DFT results

tetragonal AuCsCl$_{3}$ perovskite (space group I4/mmm) was studied in r²SCAN+rVV10, where its upper limit of the phonon spectrum equals 340 1/cm, its maximum longitudinal phonon frequency at the Gamma point equals 340 1/cm, its DOS-weighted average phonon frequency ω$_{av}$ equals 126 1/cm, its Debye temperature from the mean phonon frequency equals 241 K, its maximum phonon gap width Δω$_{max}$ equals 75 1/cm and its zero-point energy (ZPE) equals 23.4 meV/atom.
Ca$_{3}$AgC$_{4}$O$_{12}$ (space group C2) was studied in r²SCAN (remark: has imaginary modes; may be too low, without LO-TO splitting), where its upper limit of the phonon spectrum equals 1554 1/cm.
TlBiSe2 (space group R-3m) was studied in r²SCAN+rVV10, where its upper limit of the phonon spectrum equals 168 1/cm, its maximum longitudinal phonon frequency at the Gamma point equals 161 1/cm, its DOS-weighted average phonon frequency ω$_{av}$ equals 85 1/cm, its Debye temperature from the mean phonon frequency equals 163 K, its maximum phonon gap width Δω$_{max}$ equals 0 1/cm and its zero-point energy (ZPE) equals 15.8 meV/atom.
GaCdSbSe (space group R3m) was studied in r²SCAN+rVV10, where its upper limit of the phonon spectrum equals 247 1/cm, its maximum longitudinal phonon frequency at the Gamma point equals 247 1/cm, its DOS-weighted average phonon frequency ω$_{av}$ equals 136 1/cm, its Debye temperature from the mean phonon frequency equals 260 K, its maximum phonon gap width Δω$_{max}$ equals 10 1/cm and its zero-point energy (ZPE) equals 25.2 meV/atom.
MgCaF$_{4}$ (space group C2/c) was studied in r²SCAN, where its upper limit of the phonon spectrum equals 583 1/cm, its maximum longitudinal phonon frequency at the Gamma point equals 583 1/cm, its DOS-weighted average phonon frequency ω$_{av}$ equals 288 1/cm, its Debye temperature from the mean phonon frequency equals 553 K, its maximum phonon gap width Δω$_{max}$ equals 0 1/cm and its zero-point energy (ZPE) equals 53.6 meV/atom.
Within r²SCAN, Ho$_{2}$SiO$_{4}$Se (space group Pbcm) is found to have an upper limit of the phonon spectrum of 1012 1/cm, a maximum longitudinal phonon frequency at the Gamma point of 1004 1/cm, a DOS-weighted average phonon frequency ω$_{av}$ of 369 1/cm, a Debye temperature from the mean phonon frequency of 708 K, a maximum phonon gap width Δω$_{max}$ of 236 1/cm and a zero-point energy (ZPE) of 68.6 meV/atom.
HoSeF (space group Pnma) was studied in r²SCAN, where its upper limit of the phonon spectrum equals 476 1/cm, its DOS-weighted average phonon frequency ω$_{av}$ equals 182 1/cm, its Debye temperature from the mean phonon frequency equals 349 K, its maximum phonon gap width Δω$_{max}$ equals 34 1/cm, its zero-point energy (ZPE) equals 33.9 meV/atom and its specific isochoric heat capacity c$_{v}$ at T = 298 K equals 0.262 J/g·K.
cubic pyrochlore calcium pyrotantalate was studied in r²SCAN, where its upper limit of the phonon spectrum equals 918 1/cm, its DOS-weighted average phonon frequency ω$_{av}$ equals 340 1/cm, its Debye temperature from the mean phonon frequency equals 653 K, its maximum phonon gap width Δω$_{max}$ equals 114 1/cm, its zero-point energy (ZPE) equals 63.3 meV/atom and its specific isochoric heat capacity c$_{v}$ at T = 298 K equals 0.387 J/g·K.
Within r²SCAN, Ti2Ni-type PdMg$_{2}$ is found to have an upper limit of the phonon spectrum of 314 1/cm, a DOS-weighted average phonon frequency ω$_{av}$ of 179 1/cm, a Debye temperature from the mean phonon frequency of 344 K, a maximum phonon gap width Δω$_{max}$ of 9 1/cm, a zero-point energy (ZPE) of 33.4 meV/atom and a specific isochoric heat capacity c$_{v}$ at T = 298 K of 0.449 J/g·K.
Al$_{2}$Ag$_{2}$TeSe$_{3}$ (space group C2) was studied in r²SCAN+rVV10, where its upper limit of the phonon spectrum equals 382 1/cm, its maximum longitudinal phonon frequency at the Gamma point equals 382 1/cm, its DOS-weighted average phonon frequency ω$_{av}$ equals 165 1/cm, its Debye temperature from the mean phonon frequency equals 316 K, its maximum phonon gap width Δω$_{max}$ equals 110 1/cm and its zero-point energy (ZPE) equals 30.6 meV/atom.
Within r²SCAN, WCaBa$_{2}$N$_{4}$ (space group Fddd) is found to have an upper limit of the phonon spectrum of 912 1/cm, a DOS-weighted average phonon frequency ω$_{av}$ of 295 1/cm, a Debye temperature from the mean phonon frequency of 566 K, a maximum phonon gap width Δω$_{max}$ of 254 1/cm, a zero-point energy (ZPE) of 54.8 meV/atom and a specific isochoric heat capacity c$_{v}$ at T = 298 K of 0.293 J/g·K.
Within r²SCAN, Ag2Ga2SeS3 (space group C2) is found to have an upper limit of the phonon spectrum of 381 1/cm, a maximum longitudinal phonon frequency at the Gamma point of 381 1/cm, a DOS-weighted average phonon frequency ω$_{av}$ of 179 1/cm, a Debye temperature from the mean phonon frequency of 344 K, a maximum phonon gap width Δω$_{max}$ of 34 1/cm and a zero-point energy (ZPE) of 33.4 meV/atom.
Within r²SCAN, CaCs$_{2}$H$_{4}$ (space group I4/mmm) is found to have an upper limit of the phonon spectrum of 1225 1/cm, a maximum longitudinal phonon frequency at the Gamma point of 1104 1/cm, a DOS-weighted average phonon frequency ω$_{av}$ of 426 1/cm, a Debye temperature from the mean phonon frequency of 817 K, a maximum phonon gap width Δω$_{max}$ of 180 1/cm and a zero-point energy (ZPE) of 79.2 meV/atom.
IrNiF$_{6}$ (space group P$\bar{3}$1c) was studied in r²SCAN+U, where its upper limit of the phonon spectrum equals 643 1/cm, its DOS-weighted average phonon frequency ω$_{av}$ equals 301 1/cm, its Debye temperature from the mean phonon frequency equals 578 K, its maximum phonon gap width Δω$_{max}$ equals 27 1/cm, its zero-point energy (ZPE) equals 56.1 meV/atom and its specific isochoric heat capacity c$_{v}$ at T = 298 K equals 0.448 J/g·K.
CrSO$_{4}$F (space group P$\bar{1}$) was studied in r²SCAN+U, where its upper limit of the phonon spectrum equals 1253 1/cm, its maximum longitudinal phonon frequency at the Gamma point equals 1240 1/cm, its DOS-weighted average phonon frequency ω$_{av}$ equals 500 1/cm, its Debye temperature from the mean phonon frequency equals 959 K, its maximum phonon gap width Δω$_{max}$ equals 351 1/cm and its zero-point energy (ZPE) equals 92.9 meV/atom.
Within r²SCAN+U, ULaO$_{2}$Cl$_{2}$ (space group P4mm) is found to have an upper limit of the phonon spectrum of 531 1/cm, a maximum longitudinal phonon frequency at the Gamma point of 529 1/cm, a DOS-weighted average phonon frequency ω$_{av}$ of 214 1/cm, a Debye temperature from the mean phonon frequency of 410 K, a maximum phonon gap width Δω$_{max}$ of 0 1/cm and a zero-point energy (ZPE) of 39.8 meV/atom.
ZrHf$_{2}$C$_{3}$ (space group P$\bar{3}$m1) was studied in r²SCAN, where its upper limit of the phonon spectrum equals 695 1/cm, its DOS-weighted average phonon frequency ω$_{av}$ equals 366 1/cm, its Debye temperature from the mean phonon frequency equals 702 K, its maximum phonon gap width Δω$_{max}$ equals 117 1/cm, its zero-point energy (ZPE) equals 68.0 meV/atom and its specific isochoric heat capacity c$_{v}$ at T = 298 K equals 0.233 J/g·K.
Within r²SCAN, Ba2LaTaO6 (space group R-3) is found to have an upper limit of the phonon spectrum of 785 1/cm, a DOS-weighted average phonon frequency ω$_{av}$ of 259 1/cm, a Debye temperature from the mean phonon frequency of 497 K, a maximum phonon gap width Δω$_{max}$ of 115 1/cm, a zero-point energy (ZPE) of 48.2 meV/atom and a specific isochoric heat capacity c$_{v}$ at T = 298 K of 0.307 J/g·K.
Within r²SCAN, Ca$_{4}$GeS$_{5}$ (space group I4) is found to have an upper limit of the phonon spectrum of 342 1/cm, a maximum longitudinal phonon frequency at the Gamma point of 342 1/cm, a DOS-weighted average phonon frequency ω$_{av}$ of 187 1/cm, a Debye temperature from the mean phonon frequency of 359 K, a maximum phonon gap width Δω$_{max}$ of 0 1/cm and a zero-point energy (ZPE) of 34.8 meV/atom.